α-cristobalite SiO2(101) with 4.9 single silanols per nm², band of the torsion of OH bonded to Si (one mode per cell) at the reacting site before the step Hf-O-H* + ZrCl4 → Hf-O-ZrCl3* + HCl (earlier: HfCl4 binds at O-H and loses Cl as HCl, then H2O replaces the grafted group's Cl with OH, releasing HCl (three times)), 1.6 nm² cell
functional: rev-vdW-DF2
remark: such values missed their lab check in r2SCAN+rVV10
harmonic wavenumber: 799 cm-1

Si(110) surface with each topmost Si atom bonded to one F atom, etch step (*Si)(*SiF)2SiF + H2O(g) → (*Si)(*SiF)2Si(OH) + HF(g) (H2O replacing F), 1.25 nm² cell
functional: HSE06-D3(BJ)//r2SCAN+rVV10
remark: its k-points omit Γ, so the gap may be too wide
calculated gap of the thin slab with its surface states (before the step): 2.43 eV
highest occupied level of the slab (before the step, relative to vacuum): -7.38 eV
lowest unoccupied level of the slab (before the step, relative to vacuum): -4.95 eV
calculated gap of the thin slab with its surface states (at the transition state): 2.43 eV
calculated gap of the thin slab with its surface states (after the step, with any gaseous product gone): 2.43 eV
highest occupied level of the slab (after the step, with any gaseous product gone, relative to vacuum): -7.24 eV

Sc-doped, O-deficient tetragonal ZrO2 (P42/nmc) with Sc on 12.5% of cation sites and compensating vacancies on 3.12% of O sites, clamped to the polar phase's (111) plane at 0% biaxial strain, in its own lowest orientation, one quasi-random Zr28Sc4O62 cell
functional: PBEsol
remark: the same calculation in r2SCAN+rVV10 missed its lab check
mean static permittivity (at fixed strain): 43.9
static permittivity normal to the film (at fixed strain, with its fourfold axis at about 55° to the film's normal): 39.2
lowest principal static permittivity (at fixed strain): 22.5
middle principal static permittivity (at fixed strain): 50.8
highest principal static permittivity (at fixed strain): 58.5

rock-salt ZnO co-doped with 16.7 at.% Li and 16.7 at.% Y (cation basis), stress-free, one quasi-random Zn32Li8Y8O48 cell
functional: HSE06 on r2SCAN+rVV10 geometries
remark: not checked against measurements
highest filled level relative to the wurtzite phase's (aligned at the anions): 0.00 eV
lowest empty level relative to the wurtzite phase's (aligned at the anions): 0.43 eV

a bilayer of H-WSTe (S-W-Te from the bottom) on H-WSTe (Te-W-S from the bottom) with its upper layer shifted 1/6 of the cell's long diagonal from AbA AcA stacking, sites lettered from the bottom, anions in capitals, AbA BaB is at 1/3
functional: r2SCAN+rVV10
remark: not checked against measurements
energy relative to AbA BaB stacking: 45.57 meV per unit cell
interlayer spacing between the facing atomic planes: 3.403 Å

one Cd atom on free-standing monolayer 1T-SnS2 with one S vacancy in the upper face, where it lands from below
functional: r2SCAN+rVV10
remark: this method missed its lab check
height above the sheet's mid-plane: -2.50 Å

anatase TiO2 supercell of 12 formula units containing 4 V substituted for Ti and 1 Ti vacancy, lowest arrangement found, stress-free, space group P1, the ideal anatase cell's axes a ≤ b
functional: LDA
remark: the same calculation in PBEsol on the r2SCAN+rVV10 structure missed its lab check
optical permittivity along a: 7.14
optical permittivity along b: 6.98
optical permittivity along c: 6.38

hydroxylated rutile SnO2 (110) surface with terminal and bridging OH densities of 4.7 and 4.7 nm⁻² respectively, reaction OH* + AcOH → OAc* + H2O (surface group's replacement), 1.29 nm² cell
functional: rev-vdW-DF2//r2SCAN+rVV10
remark: not checked against measurements; sensitive to the slab's thickness
adsorption energy before reaction (negative if bound): -0.68 eV
reaction energy (from the separated reactants to the separated products): -0.16 eV
reaction energy (from the separated reactants to the adsorbed products, before desorption): -0.33 eV
desorption energy of the gaseous product: 0.17 eV

post-reaction complex of the gas-phase protolysis Zr(N(CH3)2)4 + N2H4 → Zr(N(CH3)2)3(NH2NH) + HN(CH3)2, singlet
functional: ωB97X-D3(BJ)
Zr-N distance (bond that the reaction breaks): 2.52 Å
Zr-N Mayer bond order (bond that the reaction breaks): 0.24
H-N distance (bond that the reaction breaks): 3.04 Å
H-N Mayer bond order (bond that the reaction breaks): 0.00
Zr-N distance (bond that the reaction forms): 2.11 Å
Zr-N Mayer bond order (bond that the reaction forms): 1.15

wurtzite-structure GaN containing 8.33 at.% lithium and 16.7 at.% zirconium relative to total cations, stress-free, one quasi-random Ga36Zr8Li4N48 cell, uniform polarization reversal through the layered hexagonal structure
functional: LDA
remark: the same calculation in r2SCAN+rVV10 missed its lab check; real films switch at far lower fields
intrinsic coercive field from the path's steepest slope (forward): 21.7 MV/cm
intrinsic coercive field from the path's steepest slope (backward): 23.9 MV/cm

baddeleyite (ZrO2), oxygen vacancy complexed with a chlorine dopant on an oxygen site, charge 0, spin 1/2, on the O site with 3 Zr at a mean 2.09 Å and the O site with 3 Zr at a mean 2.09 Å, about C1 symmetry, nucleus: Zr with 7 O at 2.07 to 2.27 Å, 3.09 Å from the atom with the most spin
functional: DD-PBE0 on HSE06 geometries
remark: not checked against measurements
quadrupole coupling eQVzz/h of ⁹¹Zr: -10.1 MHz

HfO2/SiO2 bilayer on (001)-oriented Si0.75Ge0.25 epitaxially strained to the Si lattice, O atom (bonded to 2 Si at 1.61 to 1.65 Å with an angle of 138°; 4.7 Å from the defect's centre; 1.0 Å into the amorphous SiO2 from the Si0.75Ge0.25/SiO2 interface at the channel's upper face) at an O vacancy with added 2 F (charge 0; 0.2 Å into the Si0.75Ge0.25 from the Si0.75Ge0.25/SiO2 interface at the channel's upper face) in a stack
functional: HSE06 ΔSCF
remark: atoms' shifts narrowly missed their lab check; one small model of the interface; the alloy is an ordered stand-in
core-level O 1s binding-energy shift (relative to the mean line inside the amorphous SiO2 on the channel's upper face without the defect): -0.86 eV